Simulation summary

Co3N (tricobalt nitride) (P6322, no. 182) / DFT-PBEsol / lowest zone-center optical phonon frequency (negative if imaginary): 147.9 cm⁻¹
InSnSb (P3m1, no. 156) / DFT-PBEsol / enthalpy of formation: -0.02 eV/atom